Calculated properties

crystal; symmetry; method; electron effective mass m* [m0]
GaScSi2O7; C2; DFT-PBE; 0.67